Relaxed structures from a DFT study of a Si vacancy near the interface of pseudomorphic Si0.5Ge0.5 on Si(001)

They can include metastable forms and reference structures, such as a clean host or a free molecule. Learned potentials proposed many of the starting structures, and made any amorphous part.

A periodic cell (Ge60Si179, charge -2), relaxed in HSE06:
239
Lattice="12.174 0 0 0 12.174 0 0 0 33.1968" pbc="T T T"
Ge 7.888 0.591 0.675
Si 11.572 1.81 0.66
Si 3.022 3.013 0.714
Si 6.653 4.261 0.656
Ge 10.325 5.465 0.651
Ge 1.814 6.661 0.695
Si 5.441 7.965 0.665
Ge 9.095 9.159 0.685
Ge 0.604 10.298 0.677
Si 4.244 11.567 0.706
Ge 6.06 6.112 2.037
Ge 0.013 0.013 2.098
Si 3.64 1.202 2.099
Ge 7.237 2.451 2.099
Ge 10.987 3.625 2.088
Si 2.401 4.81 2.099
Ge 9.776 7.316 2.118
Si 1.216 8.49 2.11
Si 4.881 9.763 2.082
Si 8.467 10.96 2.117
Si 1.855 0.611 3.507
Si 5.433 1.788 3.511
Ge 9.118 3.042 3.517
Si 0.619 4.256 3.514
Ge 4.22 5.473 3.491
Ge 7.888 6.731 3.519
Si 11.63 7.877 3.513
Ge 3.048 9.148 3.5
Si 6.671 10.363 3.503
Ge 10.308 11.556 3.504
Si 6.079 0 4.898
Ge 1.224 2.428 4.942
Ge 4.862 3.619 4.942
Si 0.025 6.066 4.886
Si 3.647 7.306 4.898
Si 7.283 8.568 4.894
Ge 10.995 9.702 4.906
Si 2.467 11.007 4.902
Ge 9.724 1.215 4.994
Ge 8.496 4.877 4.964
Si 7.849 0.62 6.333
Ge 1.847 6.663 6.317
Ge 5.476 7.905 6.294
Ge 9.123 9.093 6.327
Ge 0.649 10.426 6.34
Si 4.269 11.601 6.278
Si 11.58 1.82 6.382
Si 3.039 3.059 6.37
Si 6.689 4.219 6.359
Ge 10.398 5.481 6.353
Si 7.274 2.419 7.727
Si 11.005 3.632 7.738
Ge 1.214 8.53 7.747
Ge 4.863 9.785 7.708
Ge 8.563 10.996 7.734
Si 0.022 0.05 7.798
Ge 3.67 1.222 7.753
Si 2.476 4.855 7.758
Ge 6.096 6.055 7.764
Si 9.731 7.285 7.769
Ge 9.144 3.021 9.095
Si 7.939 6.697 9.141
Si 1.836 0.633 9.178
Si 5.499 1.873 9.161
Ge 0.646 4.247 9.177
Si 4.26 5.447 9.166
Ge 11.54 7.911 9.199
Ge 3.049 9.161 9.195
Ge 6.714 10.377 9.165
Si 10.399 11.558 9.157
Ge 8.543 4.877 10.544
Ge 6.133 0.075 10.597
Ge 9.768 1.193 10.577
Si 1.296 2.43 10.6
Si 4.857 3.649 10.556
Si 0.061 6.088 10.588
Ge 3.685 7.271 10.601
Ge 7.337 8.506 10.583
Si 10.941 9.768 10.575
Si 2.425 11.013 10.555
Si 7.964 0.63 12.035
Ge 11.639 1.816 12.005
Si 3.084 3.066 11.993
Ge 6.692 4.228 11.982
Ge 10.405 5.498 11.982
Si 1.85 6.65 11.996
Si 5.517 7.894 11.994
Si 9.15 9.2 11.979
Ge 0.615 10.379 11.965
Ge 4.239 11.616 11.976
Si 3.684 1.274 13.386
Si 7.37 2.433 13.41
Si 2.476 4.872 13.405
Ge 6.086 6.088 13.443
Ge 9.723 7.361 13.39
Ge 1.263 8.503 13.375
Ge 4.924 9.742 13.37
Si 8.595 10.995 13.387
Si 0.028 12.165 13.43
Ge 11.01 3.664 13.459
Ge 1.878 0.627 14.796
Ge 5.519 1.843 14.815
Si 9.14 3.071 14.816
Si 0.7 4.279 14.82
Si 7.938 6.68 14.817
Ge 11.58 7.965 14.829
Ge 3.11 9.1 14.842
Ge 6.77 10.398 14.807
Si 10.393 11.572 14.791
Si 4.249 5.486 14.85
Si 6.132 0.023 16.247
Ge 9.765 1.228 16.208
Si 4.9 3.689 16.212
Si 8.552 4.882 16.191
Ge 0.056 6.092 16.227
Ge 7.351 8.508 16.228
Si 10.988 9.801 16.222
Ge 1.304 2.472 16.271
Si 3.72 7.297 16.273
Ge 2.515 10.973 16.273
Si 7.931 0.618 17.625
Si 11.611 1.838 17.619
Si 6.724 4.291 17.554
Si 10.361 5.47 17.583
Si 1.892 6.723 17.625
Si 9.193 9.155 17.595
Si 0.629 10.37 17.607
Si 3.181 3.037 17.677
Si 5.516 7.976 17.67
Si 4.364 11.6 17.673
Si 7.307 2.477 18.944
Si 6.119 6.098 18.945
Si 9.784 7.312 18.939
Si 0.07 0.018 18.977
Si 10.972 3.662 18.955
Si 2.48 4.881 18.965
Si 1.277 8.559 18.973
Si 8.562 10.95 18.967
Si 3.844 1.232 19.098
Si 5.02 9.841 19.094
Si 1.915 0.622 20.325
Si 9.146 3.025 20.287
Si 0.63 4.261 20.297
Si 4.289 5.5 20.314
Si 7.944 6.696 20.295
Si 11.605 7.927 20.307
Si 3.114 9.198 20.333
Si 10.385 11.601 20.294
Si 5.719 1.758 20.537
Si 6.848 10.552 20.539
Si 9.435 1.113 21.637
Si 4.862 3.655 21.642
Si 8.501 4.846 21.642
Si 7.351 8.531 21.637
Si 1.147 2.407 21.657
Si 0.006 6.083 21.654
Si 3.678 7.332 21.66
Si 10.993 9.765 21.653
Si 2.614 11.032 21.726
Si 7.011 0.314 22.332
Si 11.389 1.762 22.927
Si 3.008 3.02 22.994
Si 6.661 4.256 23.021
Si 10.33 5.459 22.991
Si 1.834 6.701 23.002
Si 5.505 7.946 23.009
Si 9.149 9.132 23.02
Si 0.681 10.382 22.99
Si 4.564 11.679 23.018
Si 7.159 2.23 24.118
Si 8.297 11.036 24.122
Si 10.888 3.597 24.319
Si 2.405 4.852 24.346
Si 12.091 12.169 24.323
Si 3.612 1.192 24.36
Si 6.067 6.096 24.354
Si 9.727 7.286 24.351
Si 1.199 8.527 24.35
Si 4.847 9.764 24.363
Si 8.99 2.934 25.562
Si 10.177 11.558 25.563
Si 1.754 0.606 25.679
Si 5.438 1.836 25.684
Si 0.551 4.237 25.678
Si 4.233 5.469 25.704
Si 7.893 6.68 25.709
Si 11.539 7.907 25.702
Si 3.021 9.125 25.7
Si 6.689 10.317 25.692
Si 9.675 1.191 26.996
Si 8.467 4.786 26.988
Si 12.137 6.067 27.05
Si 10.866 9.764 26.99
Si 2.385 10.958 27.039
Si 6.05 12.161 27.026
Si 1.175 2.429 27.051
Si 4.842 3.642 27.062
Si 3.615 7.294 27.057
Si 7.279 8.505 27.067
Si 7.869 0.594 28.394
Si 11.506 1.809 28.378
Si 3.008 3.038 28.41
Si 6.668 4.243 28.414
Si 10.291 5.431 28.373
Si 1.789 6.681 28.414
Si 5.446 7.893 28.412
Si 9.098 9.12 28.414
Si 0.54 10.352 28.367
Si 4.224 11.561 28.393
Si 9.698 7.271 29.747
Si 1.167 8.53 29.744
Si 3.62 1.208 29.765
Si 7.272 2.412 29.774
Si 10.921 3.63 29.759
Si 2.409 4.862 29.778
Si 6.056 6.069 29.773
Si 4.833 9.73 29.752
Si 8.487 10.954 29.769
Si 12.143 12.171 29.752
Si 1.802 0.596 31.131
Si 5.437 1.819 31.139
Si 9.102 3.025 31.13
Si 0.585 4.237 31.123
Si 4.235 5.467 31.147
Si 7.875 6.687 31.131
Si 11.527 7.896 31.105
Si 3.008 9.128 31.113
Si 6.653 10.342 31.121
Si 10.325 11.565 31.118
Si 9.748 1.213 32.496
Si 1.214 2.423 32.505
Si 4.825 3.638 32.518
Si 8.464 4.846 32.48
Si 12.158 6.079 32.457
Si 3.643 7.317 32.488
Si 7.256 8.519 32.485
Si 10.93 9.732 32.462
Si 2.447 10.951 32.496
Si 6.032 12.157 32.49

A periodic cell (Ge60Si179, charge -3, net moment 1 μB), relaxed in HSE06:
239
Lattice="12.174 0 0 0 12.174 0 0 0 33.1968" pbc="T T T"
Ge 7.888 0.59 0.675
Si 11.572 1.811 0.658
Si 3.022 3.012 0.713
Si 6.652 4.261 0.655
Ge 10.324 5.466 0.651
Ge 1.813 6.661 0.696
Si 5.442 7.966 0.665
Ge 9.096 9.16 0.684
Ge 0.604 10.299 0.676
Si 4.243 11.568 0.706
Ge 6.06 6.112 2.036
Ge 0.014 0.014 2.097
Si 3.639 1.203 2.099
Ge 7.236 2.451 2.098
Ge 10.987 3.624 2.088
Si 2.401 4.809 2.098
Ge 9.776 7.317 2.119
Si 1.216 8.492 2.112
Si 4.881 9.764 2.081
Si 8.467 10.96 2.118
Si 1.855 0.612 3.507
Si 5.432 1.786 3.509
Ge 9.117 3.042 3.517
Si 0.619 4.256 3.514
Ge 4.219 5.472 3.491
Ge 7.887 6.731 3.52
Si 11.63 7.878 3.513
Ge 3.049 9.149 3.501
Si 6.671 10.363 3.503
Ge 10.309 11.556 3.503
Si 6.08 0 4.896
Ge 1.222 2.428 4.941
Ge 4.862 3.618 4.941
Si 0.025 6.065 4.884
Si 3.646 7.306 4.897
Si 7.284 8.569 4.894
Ge 10.996 9.702 4.906
Si 2.469 11.008 4.901
Ge 9.724 1.214 4.994
Ge 8.495 4.877 4.966
Si 7.849 0.618 6.333
Ge 1.846 6.662 6.315
Ge 5.476 7.905 6.293
Ge 9.124 9.093 6.328
Ge 0.651 10.428 6.34
Si 4.271 11.602 6.277
Si 11.579 1.82 6.384
Si 3.038 3.059 6.37
Si 6.689 4.218 6.36
Ge 10.399 5.482 6.354
Si 7.274 2.418 7.726
Si 11.005 3.632 7.738
Ge 1.213 8.53 7.748
Ge 4.864 9.786 7.707
Ge 8.566 10.997 7.734
Si 0.023 0.051 7.799
Ge 3.67 1.222 7.753
Si 2.476 4.854 7.758
Ge 6.096 6.054 7.764
Si 9.73 7.285 7.771
Ge 9.144 3.02 9.093
Si 7.939 6.697 9.141
Si 1.837 0.634 9.179
Si 5.5 1.873 9.159
Ge 0.646 4.247 9.177
Si 4.26 5.446 9.166
Ge 11.54 7.911 9.201
Ge 3.05 9.161 9.194
Ge 6.715 10.377 9.165
Si 10.402 11.558 9.157
Ge 8.542 4.877 10.543
Ge 6.134 0.076 10.597
Ge 9.768 1.192 10.577
Si 1.296 2.43 10.6
Si 4.857 3.648 10.556
Si 0.061 6.088 10.589
Ge 3.685 7.27 10.6
Ge 7.337 8.506 10.585
Si 10.941 9.768 10.576
Si 2.426 11.014 10.554
Si 7.965 0.63 12.037
Ge 11.64 1.816 12.006
Si 3.084 3.067 11.994
Ge 6.691 4.227 11.983
Ge 10.404 5.498 11.981
Si 1.851 6.648 11.997
Si 5.517 7.893 11.995
Si 9.151 9.2 11.98
Ge 0.617 10.379 11.964
Ge 4.24 11.617 11.976
Si 3.685 1.274 13.386
Si 7.371 2.433 13.411
Si 2.476 4.871 13.406
Ge 6.085 6.087 13.443
Ge 9.724 7.36 13.391
Ge 1.264 8.502 13.374
Ge 4.924 9.742 13.369
Si 8.595 10.995 13.386
Si 0.029 12.165 13.43
Ge 11.008 3.664 13.459
Ge 1.879 0.627 14.796
Ge 5.52 1.843 14.815
Si 9.14 3.071 14.816
Si 0.699 4.279 14.819
Si 7.938 6.679 14.817
Ge 11.581 7.965 14.83
Ge 3.111 9.099 14.842
Ge 6.771 10.398 14.807
Si 10.394 11.572 14.791
Si 4.249 5.485 14.851
Si 6.132 0.023 16.248
Ge 9.766 1.227 16.208
Si 4.9 3.689 16.213
Si 8.552 4.881 16.191
Ge 0.056 6.092 16.227
Ge 7.351 8.507 16.229
Si 10.988 9.801 16.222
Ge 1.304 2.472 16.269
Si 3.72 7.296 16.273
Ge 2.516 10.973 16.273
Si 7.932 0.618 17.626
Si 11.611 1.838 17.619
Si 6.725 4.29 17.555
Si 10.36 5.471 17.584
Si 1.893 6.723 17.625
Si 9.194 9.155 17.595
Si 0.629 10.37 17.607
Si 3.18 3.037 17.676
Si 5.516 7.975 17.671
Si 4.364 11.6 17.674
Si 7.308 2.477 18.945
Si 6.118 6.097 18.945
Si 9.783 7.312 18.94
Si 0.071 0.018 18.977
Si 10.972 3.661 18.955
Si 2.48 4.88 18.966
Si 1.277 8.559 18.972
Si 8.562 10.95 18.967
Si 3.843 1.233 19.098
Si 5.021 9.84 19.094
Si 1.916 0.623 20.325
Si 9.148 3.024 20.288
Si 0.631 4.261 20.297
Si 4.289 5.5 20.314
Si 7.944 6.696 20.295
Si 11.605 7.927 20.307
Si 3.114 9.198 20.333
Si 10.385 11.601 20.294
Si 5.718 1.757 20.537
Si 6.848 10.551 20.538
Si 9.437 1.113 21.638
Si 4.862 3.655 21.642
Si 8.501 4.846 21.642
Si 7.351 8.531 21.638
Si 1.148 2.408 21.658
Si 0.005 6.083 21.654
Si 3.677 7.332 21.66
Si 10.992 9.765 21.653
Si 2.613 11.031 21.726
Si 7.013 0.315 22.334
Si 11.39 1.762 22.927
Si 3.009 3.021 22.995
Si 6.661 4.256 23.02
Si 10.33 5.459 22.991
Si 1.834 6.701 23.002
Si 5.505 7.946 23.009
Si 9.148 9.132 23.02
Si 0.68 10.381 22.989
Si 4.562 11.679 23.017
Si 7.158 2.231 24.119
Si 8.298 11.036 24.122
Si 10.889 3.597 24.319
Si 2.405 4.852 24.346
Si 12.091 12.169 24.323
Si 3.612 1.191 24.361
Si 6.067 6.096 24.353
Si 9.727 7.286 24.35
Si 1.198 8.526 24.35
Si 4.846 9.764 24.363
Si 8.99 2.934 25.561
Si 10.177 11.557 25.564
Si 1.753 0.606 25.68
Si 5.437 1.836 25.685
Si 0.551 4.237 25.679
Si 4.233 5.47 25.704
Si 7.893 6.68 25.709
Si 11.538 7.907 25.702
Si 3.02 9.126 25.701
Si 6.689 10.318 25.691
Si 9.674 1.191 26.995
Si 8.467 4.786 26.987
Si 12.136 6.068 27.049
Si 10.867 9.763 26.991
Si 2.385 10.958 27.039
Si 6.049 12.161 27.026
Si 1.175 2.429 27.052
Si 4.841 3.642 27.063
Si 3.615 7.294 27.057
Si 7.278 8.506 27.066
Si 7.869 0.594 28.393
Si 11.505 1.81 28.377
Si 3.007 3.038 28.41
Si 6.668 4.244 28.413
Si 10.291 5.431 28.372
Si 1.789 6.682 28.414
Si 5.445 7.894 28.412
Si 9.098 9.12 28.414
Si 0.54 10.352 28.368
Si 4.224 11.561 28.393
Si 9.698 7.271 29.747
Si 1.168 8.53 29.745
Si 3.62 1.208 29.766
Si 7.271 2.412 29.773
Si 10.921 3.63 29.759
Si 2.408 4.862 29.778
Si 6.056 6.069 29.774
Si 4.832 9.73 29.752
Si 8.487 10.954 29.768
Si 12.142 12.172 29.752
Si 1.8 0.596 31.131
Si 5.438 1.818 31.138
Si 9.101 3.025 31.13
Si 0.583 4.237 31.124
Si 4.234 5.467 31.147
Si 7.875 6.688 31.131
Si 11.527 7.896 31.104
Si 3.009 9.127 31.115
Si 6.653 10.343 31.121
Si 10.325 11.565 31.117
Si 9.748 1.213 32.495
Si 1.213 2.424 32.504
Si 4.824 3.637 32.517
Si 8.463 4.846 32.479
Si 12.157 6.079 32.456
Si 3.643 7.316 32.489
Si 7.255 8.519 32.484
Si 10.93 9.732 32.459
Si 2.447 10.952 32.495
Si 6.032 12.157 32.49
